Simulation summary

When hexagonal MoNiP in P-62m (partner: Zn(0001), face: (0 0 1)) is calculated with a learned potential, on a structure that it relaxed and DFT didn't, the work of adhesion to Zn(0001) from a machine-learning potential (structure relaxed with the potential, not with DFT) is 3.09 J/m² and the ratio of work of adhesion to work of cohesion for the interface with Zn(0001) (relaxed and evaluated with a machine-learning interatomic potential, without DFT relaxation) is 2.57.